DFT results

Nb impurity in the Σ7 (0001) twist GB of hcp Ru, 1.33 nm² per solute atom by GGA-PBEsol (remark: the same calculation in r2SCAN missed its lab check) => impurity segregation energy from substitutional solution in bulk ruthenium, energetically most favourable site (negative if bound) -0.35 eV